First-principles data

RPBE on r²SCAN geometries predicts that Y substituting for Nb in amorphous Ni60Nb40 (site average) (remark: not checked against measurements; a learned potential made the glass; only 2 sites gave a value) has an E_f of the substitutional defect relative to bulk Y and bulk Nb of 0.25 eV. r2SCAN meta-GGA predicts that a Ga atom (bonded to 5 O; 2.68 Å from the defect) at interstitial H (charge -1; as a hydroxyl; nearest metals Ga at 2.5 Å, Zn at 2.5 Å, Zn at 2.6 Å, Ga at 2.7 Å and In at 2.9 Å) in a-In–Ga–Zn–O with cation ratio In:Ga:Zn = 1:3:2 (remark: such values missed their lab check; a learned potential made the glass; metals trap two of the electrons, and in HSE06 such forms are almost never as stable as charge +1; includes a lasting rearrangement of the glass) has a C_Q(⁷¹Ga) of 15.6 MHz and an asymmetry η_Q of the quadrupole coupling tensor of 0.54. r²SCAN molecular dynamics gives the Ga primary knock-on atom (PKA) in GaN (space group #186) (wurtzite, coordinated by 4 N, 192-atom supercell at 0 K, recoil direction about 3° from [10-10] and 59° from the direction to a bonded neighbor, impact parameter 0.6 Å with the N atom 3.7 Å ahead) a peak kinetic energy of the most energetic secondary recoil for a primary recoil of 11.9 eV of 2.5 eV, a peak kinetic energy of the most energetic secondary recoil for a primary recoil of 14.3 eV of 2.6 eV, a peak kinetic energy of the most energetic secondary recoil for a primary recoil of 17.2 eV of 2.4 eV, a peak kinetic energy of the most energetic secondary recoil for a primary recoil of 20.6 eV of 2.8 eV, a peak kinetic energy of the most energetic secondary recoil for a primary recoil of 24.8 eV of 3.5 eV and a peak kinetic energy of the most energetic secondary recoil for a primary recoil of 29.7 eV of 4.2 eV. DD-r²SCAN predicts that an As-on-O substitution in ZnO (overall spin moment 1 μB when the defect charge is 0, 0 μB when it is -1) (remark: such barriers missed their lab check, and real ones can be far lower) has a classical barrier for electron capture at charge state 0 (configuration-coordinate diagram) of 0.03 eV, a Marcus barrier for electron capture in charge state 0 of 0.03 eV and an activation barrier for capture of a hole at charge -1, Marcus model of 1.19 eV. PBEsol ΔSCF on r²SCAN geometries predicts that an O atom (bonded to 1 Hf at 2.10 Å and 3 Mo at 2.11 to 2.29 Å; 2.2 Å from the defect's centre; 1.5 Å into the monoclinic HfO2(010) from the electrode's outer plane) at an O vacancy (1.7 Å into the monoclinic HfO2(010) from the electrode's outer plane) in a stack of sandwich of m-phase HfO2(010) between molybdenum (110) slabs (oxygen content raised by 5.6 atoms per nm²) (remark: atoms' shifts narrowly missed their lab check; one small model of the interface; the oxide's binding energies are probably too high) has a Fermi-level-referenced O 1s binding energy (calibrated with one measured line) of 531.03 eV. r2SCAN meta-GGA predicts that rutile GeO2 (P42/mnm) containing 1.5×10²¹ cm⁻³ substitutional W on Ge sites (4.17% site fraction) (neutral dopants repeated periodically, r2SCAN lattice constants of the undoped host, site symmetry mmm (D_2h), SOC neglected) (remark: not checked against measurements; another form is close in energy, and other methods may prefer it; dopant states pin the Fermi level, so the carrier count is an estimate) has a mean energy of the second-lowest minority-spin W d level in the conduction band above the valence band edge of 4.53 eV, a lowest energy of the second-lowest minority-spin W-d-like band in the conduction band above the valence band maximum of 4.37 eV, an E_top of the second-lowest minority-spin W-d resonance in the conduction band, relative to the valence-band maximum of 4.76 eV, an occupation of the second-lowest minority-spin W d level in the CB of 0.0 % and a fraction on W of the second-lowest minority-spin W d level in the conduction band of 66 %. detailed balance with unit sticking on r²SCAN+rVV10//rev-vdW-DF2 gives CH3CH(CH3)NCHCHNC(CH2)CH3 adsorbed on Al-terminated NiAl(100) (remark: the same calculation in rev-vdW-DF2 missed its lab check on binding energies) a log10 k_des(200 °C) in s⁻¹ of -35.9, a log10 k_des(300 °C) in s⁻¹ of -25.9 and a log10 k_des(400 °C) in s⁻¹ of -18.9. HSE06 hybrid DFT predicts that Ga_Si near the interface of the Si3N4-capped polar faces of Al0.25Ga0.75N (5.0 Å into the amorphous Si3N4 from interface 2, the N face, (000-1), of Al0.25Ga0.75N against Si3N4, at a site bonded to 4 N) (remark: one site in one model) has a net spin magnetic moment in charge state 0 of 1 μB, a shortest bond length of the Ga atom, to N, charge state 0 of 1.898 Å, a net atomic charge on the Ga atom from IAO population analysis, charge state 0 of 0.93 e and a Hirshfeld spin moment of the N atom carrying the most spin, charge state 0 of 0.54 μB. HSE06-D3(BJ)//r²SCAN+rVV10 predicts that the etch step *Al + *OH + HCl(g) + H2O(g) → *Al-Cl + H2O(g) + H2O(g) (HCl turning OH into H2O, with H2O as the proton's relay) on α-Al2O3(1-102) covered by 4.1 terminal OH and 4.1 bridging OH groups per nm² (periodic slab with a lateral area of 1.22 nm²) (remark: not checked against measurements; the path is probably at a poor site) has a ΔE (separated reactants → separated products) of -0.12 eV and an energy change on forming the adsorbed products from the separated reactants of -2.27 eV. HSE06 ΔSCF on r²SCAN+rVV10 geometries gives an F atom (in F4W; bonded to W, and to Zr of the surface; F-W 2.18 Å, F-surface Zr 2.10 Å) of the adsorbed product of the step WF5* → WF4* + F* (earlier: WF6 dissociates at its bond to F) on bare m-ZrO2(-111) surface (surface coverage 0.75 nm⁻²) (remark: its lab check passed, but had no case like this; the product may have lower forms) a F 1s binding energy (referenced to the vacuum level of the adsorbate-free surface, calibrated to one measured line) of 689.77 eV. r²SCAN+rVV10 predicts that a C atom (in a molecule with no bond to the surface; bonded to 3 H and Si; C-Si 1.87 Å) of intact adsorbed SiMe3(OEt) on Ru(0001) surface with a 1/4 ML p(2×2) oxygen adlayer in hcp hollow sites (surface coverage 0.99 nm⁻²) has a shortest C–H bond length of 1.09 Å, a length of the longest carbon–hydrogen bond of 1.12 Å and a z coordinate relative to the highest non-hydrogen atom of the slab without adsorbate of 1.5 Å. DD-RSH-CAM gives a B-on-O substitution in sinoite (Si2ON2) a d_NN(B–O) at q = +5 of 1.38 Å and a distance of the B atom from the lattice site, charge +5 of 3.23 Å. ωB97M-V/SMD//B3LYP-D4 gives the aqueous cleavage of the Si-Ge bond of SiH2(GeH3)-GeH3 (a cluster model of SiGe) by F⁻ (2 further explicit waters, etchant at 1 mol/L, associative path) (remark: this method missed its lab check; ωB97M-V's barriers for Ge and SiGe are far above those from measured etch rates) a gas-phase electronic component of the free-energy barrier at 25 °C of -82.0 kJ mol⁻¹, an implicit solvation contribution to the free energy barrier at 25 °C of 104.0 kJ mol⁻¹, a zero-point vibrational energy (ZPVE) contribution to the Gibbs energy of activation at 25 °C of -6.8 kJ mol⁻¹, a thermal contribution to the activation enthalpy (excluding zero-point energy) at 25 °C of 0.9 kJ mol⁻¹ and an entropic component of the activation free energy (−TΔS, 25 °C) of 47.1 kJ mol⁻¹. r2SCAN meta-GGA predicts that an extra H atom in amorphous Ta75Si25 (in one cell, at the most stable site, with nearby atoms Ta 1.96, Ta 1.96, Ta 2.03, Ta 2.04 Å away) (remark: a learned potential made the glass) has a Bader charge Q_B of hydrogen of -0.64 e, an approximate partial molar volume of hydrogen (per atom) of 2.6 Å3 and a maximum host-atom displacement d_max (found for silicon) of 0.19 Å. DFT (PBEsol) predicts that a single Bi adatom at a close-packed step of Pt(100) has a ΔE(terrace → step foot) of 0.021 eV. DFT-LDA predicts that a bilayer of BiTeBr (Te-Bi-Br from the bottom) sliding from AbC AcB to AbC BaC stacking (stacking order: bottom → top, anions: uppercase) (remark: not checked against measurements) has an a (constrained to the monolayer lattice constant a_ML) of 4.211 Å, a change in the electrostatic potential jump, upper minus lower vacuum of -19.8 mV, a switchable 2D polarization (half the absolute change in out-of-plane dipole moment per unit area) of 0.088 pC/m, a sliding energy barrier from AbC BaC stacking of 26.41 meV per unit cell, an energy barrier per unit area for interlayer sliding away from AbC BaC stacking of 1.720 meV/Å² and a sliding energy barrier from AbC AcB stacking of 18.59 meV per unit cell. CCSD(T)//ωB97X-D3(BJ) gives the gas-phase dissociative ionization e⁻ + SeMe(tBu) → SeMe⁺ + tBu + 2 e⁻ (remark: not checked against measurements) a reaction threshold energy from thermochemistry at 0 K of 11.41 eV. harmonic transition-state theory on rev-vdW-DF2 gives the reaction Al(acac)Cl* → Al(acac)* + Cl* on Al-terminated Ni2Al3(10-11) (acac: acetylacetonate) (remark: this method missed its lab check on barriers; the saddle has no imaginary mode on a rigid slab) a log10(k_f/s⁻¹) at 200 °C of 6.1, a log10(k_f/s⁻¹) at 300 °C of 7.2, a log10(k_f/s⁻¹) at 400 °C of 8.0 and a log10 of the backward rate constant in site⁻¹ s⁻¹ at 300 °C and unit coverages of 8.6. RPBE ΔSCF on r²SCAN+rVV10 geometries gives a Si atom (in C3H9Si; bonded to 3 C, and to 3 Re of the surface) of the adsorbed product of the step SiMe3(NMe2) → SiMe3* + NMe2* on pristine Re(0001) (surface coverage 0.95 nm⁻²) (remark: its lab check passed, but had no case like this; the product may have lower forms) a Si 2p3/2 core-level binding energy relative to E_F (calibrated against one experimental peak) of 99.84 eV. r2SCAN meta-GGA predicts that an O atom (bonded to 1 Ga and 2 Zn; 2.86 Å from the defect) at interstitial H (charge -1; as H on metal; nearest metals Ga at 1.6 Å, Zn at 1.7 Å, Zn at 2.7 Å, Ga at 2.7 Å and Ga at 3.2 Å) in a-Ga-Zn-O (cation ratio Ga:Zn = 1:1) (remark: not checked against measurements; a learned potential made the glass; usually not the lowest form at this charge; includes a lasting rearrangement of the glass; without the cell's charged background, about 0.2 eV higher per unit of positive charge; with the core hole its sign may differ) has an initial-state contribution to the O 1s binding energy shift from the average over O atoms in the defect-free film of 0.10 eV and an initial-state O 1s core-level shift (CLS) from the same atom's binding energy in the pristine structure of 0.23 eV. HSE06 hybrid DFT predicts that a La–Mg defect pair (La(Hf)–Mg(Hf)) in ordered Hf0.5Zr0.5O2 (space group #7) (polar orthorhombic phase, Hf and Zr in alternate (001) planes, charge 0, spin 1/2, about C1 symmetry, nucleus: O with 2 Zr at 2.03 to 2.04 Å and 1 La at 2.36 Å, 2.61 Å from the atom with the most spin) (remark: a lower, rearranged state exists) has a site-projected net spin of p character (PAW sphere) of 0.026 electrons. PBEsol on HSE06 geometries gives an Ag-on-Ga substitution in GaAs (charge -1, spin 1/2, about C1 symmetry, nucleus: As with 4 Ga at 2.45 to 2.47 Å, 3.95 Å from the atom with the most spin) (remark: sensitive to the k-mesh) a local spin population from Voronoi analysis of 0.035 electrons. HSE06 on r²SCAN geometries gives interstitial Ir in OH-containing a-SiO2 at one OH group per six Si (q = +3, midgap Fermi level, mean over the most stable site in each supercell) (remark: not checked against measurements; the glass is a bond-switching model) a solution energy relative to a free iridium atom of 3.07 eV. r2SCAN meta-GGA gives Ti solute atom at the [001] symmetric tilt Σ5 (210) grain boundary in face-centred cubic Al (1 solute atom per 0.89 nm²) (remark: not checked against measurements; may depend on the cell's size) a free-surface segregation energy, ΔE_seg^FS, relative to substitutional solute in bulk Al, for the lowest-energy site on either fracture surface (negative = segregation favored) of 0.05 eV. RPBE on rescaled r²SCAN geometries predicts that F at a vacancy trap on the Mo sublattice of MoC (space group #187) (remark: not checked against measurements) has a log₁₀(N_vac/N_host) for a trapped F fraction of 0.5 at T = 100 °C of -51.4, a log₁₀(N_vac/N_host) for a trapped F fraction of 0.5 at T = 400 °C of -28.8 and a log₁₀(N_vac/N_host) for a trapped F fraction of 0.5 at T = 800 °C of -18.3. HSE06 on r²SCAN geometries gives an O atom (bonded to 1 Ga and 2 Zn; 2.73 Å from the defect) at an O vacancy (charge +2; the missing O was bonded to 2 Ga and 1 Zn; nearest metals Ga at 2.3 Å, Zn at 2.4 Å, Ga at 2.6 Å, Ga at 3.5 Å and Ga at 3.6 Å) in a-In–Ga–Zn–O with cation ratio In:Ga:Zn = 1:4:1 (remark: such values missed their lab check; a learned potential made the glass) a NQCC C_Q for ¹⁷O of 5.22 MHz. RPBE on r²SCAN geometries predicts that Ga on Nb's site in amorphous Ni60Nb40 (mean over sites) (remark: not checked against measurements; a learned potential made the glass; only 2 sites gave a value) has an E_f of the substitutional defect relative to bulk Ga and bulk Nb of -0.21 eV. HSE06 on r²SCAN geometries predicts that an O atom (bonded to 2 In and 1 Ga; 3.38 Å from the defect) at interstitial H (charge -1; as H on metal; nearest metals Ga at 1.6 Å, In at 2.4 Å, In at 3.1 Å, In at 3.3 Å and Ga at 3.6 Å) in a-In-Ga-O (cation ratio In:Ga = 3:1) (remark: such values missed their lab check; a learned potential made the glass; usually not the lowest form at this charge; includes a lasting rearrangement of the glass) has a NQCC C_Q for ¹⁷O of 6.16 MHz. binary-encounter-Bethe (BEB) theory on G0W0 levels//ωB97X-D3(BJ) gives gaseous Rh(MeCp)(CO) (name: carbonyl(methylcyclopentadienyl)rhodium) (remark: not checked against measurements; a ground state's spin is unsure) a total cross section for ionization by electron impact at 8 eV of 0.328 Å², a total cross section for ionization by electron impact at 10 eV of 1.40 Å², a total cross section for ionization by electron impact at 12 eV of 2.93 Å², a total cross section for ionization by electron impact at 15 eV of 5.50 Å², a total cross section for ionization by electron impact at 20 eV of 10.7 Å² and a total cross section for ionization by electron impact at 30 eV of 18.1 Å². HSE06 ΔSCF on r²SCAN+rVV10 geometries predicts that a C atom (bonded to H and 2 C; one of 2 alike) of intact adsorbed benzotriazole on clean Si(100)-p(2×2) surface with asymmetric dimers (surface coverage 0.85 nm⁻²) (remark: not checked against measurements; less sure, as electrons probably drifted into a level that the hole pulls down) has a core-level C 1s binding-energy shift (relative to C bonded to H and 2 C in gaseous benzotriazole, a mean over 2 such atoms) of -0.51 eV. r²SCAN+rVV10//rev-vdW-DF2 predicts that Al(CH3)2Cp adsorbed on Al-terminated D023-ZrAl3(110) (remark: the same calculation in rev-vdW-DF2 missed its lab check on binding energies; some starts fell apart, so it may be short-lived) has a harmonic ΔG_ads at 200 °C, 10 Pa of -0.11 eV, a harmonic ΔG_ads at 300 °C, 10 Pa of 0.19 eV and a harmonic ΔG_ads at 400 °C, 10 Pa of 0.48 eV. optB86b-vdW on r²SCAN geometries gives a Hf-on-Ta substitution in Ta2C (space group #164) (remark: not checked against measurements) a dissolution energy of Hf with elemental bulk Hf and Ta as reference states of -0.01 eV.